pseudomorphic Mo on bare TiN(111), ending in Ti, 3 monolayers | r2SCAN+rVV10 (remark: the slab's magnetism may be an artefact) | WF 4.35 eV | closest film–substrate contact to Ti, first film layer 2.70 Å | mean Bader charge per first-layer atom -0.48 e | absolute value of the Hirshfeld-projected spin moment per atom, top layer 0.00 μ_B | top-layer d-band center, ε$_{d}$ − E$_{F}$ -0.12 eV
α-germanium, Zr on a lattice site, minimum-energy configuration at every charge state | DD-r2SCAN | relaxation volume of the defect with charge 0 6.4 Å3 | dE_f/dε for biaxial strain in the (001) plane, tension positive, q = 0 -38 meV/% | lowest slope of formation energy vs. tensile strain among defect orientations, uniaxial stress along [110], charge 0 -70 meV/% | strain sensitivity of the defect formation energy under [110] uniaxial tensile stress, signed maximum over orientations (q = 0) 32 meV/%
*NH$_{3}$ → *NH$_{2}$ + *H on C$_{2}$H$_{5}$*-precovered Ru(10$\bar{1}$5), 5.9 C$_{2}$H$_{5}$* nm⁻², lateral cell area: 1.35 nm² | harmonic transition-state theory on rev-vdW-DF2 (remark: this method missed its lab check on clean surfaces' barriers; the layer has a lower arrangement that the search missed; the layer rearranges into a higher form than its reference, and a lower one may exist; the search may have missed a lower arrangement of the layer; any barrier to entering the layer is left out) | log10 of the reactive sticking coefficient at 300 °C, neglecting site blocking by the layer -3.4
ionization of [Pd(NH$_{3}$)(H$_{2}$O)$_{3}$]²⁺ in water to H⁺ and the conjugate base [Pd(NH$_{3}$)(OH)(H$_{2}$O)$_{2}$]⁺ | ωB97M-V/SMD//B3LYP-D4 with no outer waters and a literature proton hydration energy (remark: this method missed its lab check; the method's mean absolute error on like measurements is 4.1 log units) | acid dissociation constant (pKa) at 25 °C -0.3 | standard free energy of reaction (ΔG°_r, 25 °C) -1.6 kJ/mol
a-Al$_{2}$O$_{3}$ with a surface OH coverage of 7.2 per nm², tricarbonyl(trimethylenemethane)ruthenium adsorbed on a full inhibitor layer of ethanol (bound by EtOH + OH* → C2H5O* + H2O; 5.4 per nm²), slab cell with a surface area of 1.11 nm² | ωB97M-V//r2SCAN+rVV10 (remark: not checked against measurements; one patch of a glass that a learned potential made; the slab has a lower form) | molecular adsorption energy (negative if bound) -0.66 eV
free-standing (101) slab of polar orthorhombic (Pca21) ZrO$_{2}$ with 4 cation layers, polar axis along c, 1×2 supercell, 1 O²⁻ transferred from the negative to the positive surface per 74 Å² | r2SCAN on r2SCAN+rVV10 geometries (remark: not checked against measurements; it may have no barrier to the lower form; only metastable) | specific surface energy (mean of both faces) 1.68 J/m² | E − E(bulk monoclinic P21/c) 1023.6 meV per cation | total-energy difference from the pristine slab per charge pair introduced at the surfaces (negative = stabilizing) -0.544 eV | ΔE$_{vac}$ (P+ surface minus P− surface) -0.03 eV
reactant-side complex (gas-phase protolysis, NbI$_{5}$ + CH$_{3}$OH → Nb(CH$_{3}$O)I$_{4}$ + HI), spin multiplicity 1 | ωB97X-D3(BJ) | ΔS with respect to the free reactants at 298 K and 1 bar -151.6 J/(mol K) | q$_{Hirshfeld}$ (first reactant fragment) -0.14 e
interlayer of oxygen (27.8 atoms/nm²) sandwiched between the Al-terminated and Al$_{2}$-terminated (110) surfaces of θ-phase CuAl$_{2}$, stacking from bottom to top, close-packed rows parallel | RPBE (remark: the same calculation in r2SCAN missed its lab check; an idealized interface; the parted faces rebuild; a lower structure may exist) | W$_{sep}$,min 1.38 J/m²
pristine (100) surface of TiN, reaction HfI4 → HfI3* + I*, slab cell with a surface area of 1.16 nm² | optB88-vdW//r2SCAN+rVV10 (remark: r2SCAN+rVV10 missed its lab check on barriers) | activation barrier from the adsorbed state 0.99 eV | E$_{TS}$ relative to the separated reactants -2.61 eV
the gas-phase reaction ZrCp(OtBu)3 → ZrCp(OtBu)2 + OtBu | a collision-limit estimate on ωB97M(2)//PBE0-D3(BJ) (remark: not checked against measurements) | upper-limit estimate of log10(k$_{∞}$ / s⁻¹) at T = 200 °C -30.4 | upper-limit estimate of log10(k$_{∞}$ / s⁻¹) at T = 300 °C -21.5 | upper-limit estimate of log10(k$_{∞}$ / s⁻¹) at T = 400 °C -15.3
amorphous HfO2 and amorphous SiO2 between TiN(001) electrodes with 1.7 more O per nm², Ti atom (bonded to 6 N at 1.89 to 2.28 Å; bonded to the added N; in the electrode's outer plane against the amorphous HfO2) at N on O's site (2.0 Å into the amorphous HfO2 from the electrode's outer plane) in a stack | LAK ΔSCF on r2SCAN geometries (remark: atoms' shifts narrowly missed their lab check; one small model of the interface) | Ti 2p binding energy shift with respect to the same atom without the defect 0.27 eV
gas-phase dissociative electron attachment e⁻ + Hf(NMe2)3(OiPr) → Hf(NMe2)2(OiPr) + NMe2⁻ | PBE0-D3(BJ)//ωB97X-D3(BJ) (remark: not checked against measurements) | thermodynamic threshold (T = 0 K) 3.51 eV
otherwise H-passivated Si(001)-(2×1) surface, band of the antisymmetric C-H stretch of CH3 bonded to Ge (2 modes per cell) at the reacting site after the step SiH3CH3(g) → SiH3* + CH3* (at neighbouring atoms of two dimers in one row (bare Ge and bare Ge)), A$_{cell}$ = 2.4 nm² | r2SCAN+rVV10 (remark: the product may have lower forms) | average bond length for the stretching mode 1.091 Å | Cartesian interatomic force constant along the bond 31.0 eV/Å²
gas-phase reaction Sc(OEt)3 → Sc(OEt)2 + OEt | a collision-limit estimate on PBE0-D3(BJ) (remark: not checked against measurements) | upper-limit estimate of log10(k$_{∞}$ / s⁻¹) at T = 200 °C -31.0 | upper-limit estimate of log10(k$_{∞}$ / s⁻¹) at T = 300 °C -22.3 | upper-limit estimate of log10(k$_{∞}$ / s⁻¹) at T = 400 °C -16.2
I transfer from adsorbed Al(acac)I to the Al/Rh-terminated RhAl(110) surface to leave adsorbed Al(acac), acac: acetylacetonate | optB88-vdW//rev-vdW-DF2 (remark: the same calculation in rev-vdW-DF2 missed its lab check; a pose with a barely broken bond is lower; an earlier saddle may be higher; the top lies below the separated reactants or products) | reaction barrier measured from the adsorbed reactant -0.05 eV
Pca2₁ ZrO$_{2}$ with 6.25% Ge on the cation sites, fully relaxed, single Zr$_{30}$Ge$_{2}$O$_{64}$ SQS | r2SCAN | average clamped static dielectric constant 28.1 | static k value along the long a-axis at fixed strain 20.8 | b-axis static k value at fixed strain 31.4 | static dielectric constant along the polar c axis at fixed strain 32.1
rhombohedral scandium trifluoride [R$\bar{3}$c, No. 167] | rev-vdW-DF2 (remark: not checked against measurements; has imaginary modes) | formation energy from the elements -4.06 eV atom⁻¹; vs expt.: ScF3 (Pm-3m): formation enthalpy -389.4 kcal/mol (298 K)
beta-trisilicon tetranitride, Ta interstitial, charge -2, spin 1/2, about C1 symmetry, nucleus: N with 3 Si at 1.73 to 1.74 Å, 3.4 Å from the atom with the most spin | r2SCAN on HSE06 geometries (remark: a lower, rearranged state exists) | quadrupolar coupling constant C$_{Q}$ for nitrogen-14 -2.35 MHz | spin-up minus spin-down electron count in the atom's Voronoi cell 0.024 electrons
isolated neutral Zr–Bi diatomic system, lowest electronic state found, relative to the separated-atom limit | scalar-relativistic MP2 (remark: not checked against measurements; lacks spin-orbit coupling, which matters here) | energy relative to the separated atoms at R = 2 Å 3.494 eV | energy relative to the separated atoms at R = 2.4 Å -2.391 eV
an adlayer of atomic N on Si-terminated PtSi(011) (axes b < a < c), 1.58 nm² cell | optB88-vdW//rev-vdW-DF2 (remark: not checked against measurements; the surface itself rearranges; may be far too high, as forms that rebuild the surface were set aside) | E$_{form}$ per adsorbate (mean, 0.6 nm⁻², N$_{2}$(g) reference) 0.61 eV
F-terminated α-quartz SiO$_{2}$(0001) (9.7 F/nm²), etch step (*O)SiF3 + HF(g) → *OH + SiF4(g) (HF breaking the last Si-O back bond; once the site has reacted with 1 HF), 1.44 nm² slab model | r2SCAN+rVV10 (remark: not checked against measurements) | pre-reaction adsorption energy (negative = favorable) -0.32 eV | overall reaction energy (isolated reactants to isolated products) -0.09 eV | relative energy of the adsorbed product state (separated reactants = 0) -0.56 eV | desorption energy of the gas-phase product 0.47 eV
gas-phase ion-pair formation e⁻ + tBuCHO → CH3C(CH2)(CH3)CHO⁺ (rearranged) + H⁻ + e⁻, parent molecule: 2,2-dimethylpropanal | r2SCAN-D4//ωB97X-D3(BJ) (remark: not checked against measurements) | thermodynamic threshold (T = 0 K) 10.05 eV
reaction Ni(dmap)* + H* → Ni* + Hdmap* on Ni/Si-terminated NiSi(111), Hdmap: 1-dimethylamino-2-propanol, dmap: 1-dimethylamino-2-propoxide | harmonic transition-state theory on RPBE//rev-vdW-DF2 (remark: the saddle is only one stage's, and another may be higher; a much lower path may exist; DFT didn't follow the whole path) | log10 of the forward reaction rate per site in s⁻¹ at unit coverages and 200 °C -12.2 | log10 of the forward reaction rate per site in s⁻¹ at unit coverages and 300 °C -7.7 | log10 of the forward reaction rate per site in s⁻¹ at unit coverages and 400 °C -4.5 | log10(k$_{rev}$/s⁻¹) at 300 °C, per site at unit coverages 6.7
the reaction Ru(Me-amd)2(CO)2(g) + 6 AlH3(N(CH3)3)(g) → RuAl6(s) + 6 N(CH3)3(g) + 2 CH3CHNCH3(g) + CH3NCH2(g) + 2 CO(g) + 7 H2(g) + NH3(g), Me-amd: N,N'-dimethylacetamidinate | ωB97M-V with measured sublimation enthalpies and rev-vdW-DF2's formation energy of the solid (remark: this method missed its lab check) | enthalpy change of the reaction at 298 K -0.14 eV